First-principles data

| compound | symmetry | system | functional | remark | result |
|---|---|---|---|---|---|
| orthorhombic SnSiGe₂ | #25 | - | SCAN | - | theoretical gap between filled and empty levels 0.053 eV |
| InGa3S4 | P3m1 | neutral Ga vacancy (site 1 of 3), 32-atom cell | HSE06 | doubtful: the k-mesh, or the interpolation on it, may be too coarse | theoretical gap between filled and empty levels 0.256 eV; net spin moment of the cell 1 μB; largest spin moment on one atom 0.094 μB |
| hexagonal In₃N₂As | #186 | neutral Vac_As, supercell of 36 atoms | PBE | - | theoretical gap between filled and empty levels 0.000 eV |
| Hf4Se7Te | Pm | Bi substituting for Se (site 1 of 7), 14.3% Bi | LDA | - | theoretical gap between filled and empty levels 0.000 eV |
| trigonal SnSi₂CGe₂ | #156 | neutral Vac_Sn, supercell of 24 atoms | HSE06 | doubtful: the moment doesn't fit the electron count, so bands are partly filled on this k-mesh | theoretical gap between filled and empty levels 0.000 eV; net spin moment of the cell 1.5 μB; largest spin moment on one atom 0.192 μB |
| rhombohedral Ge₅Si | #146 | neutral Vac_Si (site 2 of 2), supercell of 24 atoms | SCAN | - | theoretical gap between filled and empty levels 0.000 eV |
| cubic Si₁₅Sb | #216 | - | PBEsol | - | theoretical gap between filled and empty levels 0.000 eV |
| InGaSe2 | P-3m1 | Cd substituting for Ga, under -1.2% of biaxial strain in the (0001) plane, 1 in 8 | HSE06 | - | theoretical gap between filled and empty levels 0.000 eV |
| trigonal Sn₂S₃Se | #156 | P_Se (site 2 of 2), 16.7% P-doped | r2SCANh | - | theoretical gap between filled and empty levels 0.000 eV |
| triclinic Ge₅Si₃ | #1 | neutral Vac_Si (site 1 of 6), supercell of 32 atoms | RPBE | - | theoretical gap between filled and empty levels 0.000 eV |
| orthorhombic Ba₂Ge | #62 | - | rev-vdW-DF2 | doubtful: the k-points may have missed a band edge, or a crossing of bands | theoretical gap between filled and empty levels 0.043 eV |
| B2AsSb | R3m | neutral As vacancy, 28-atom cell | PBE0 | - | theoretical gap between filled and empty levels 0.000 eV; net spin moment of the cell 1 μB; largest spin moment on one atom 0.227 μB |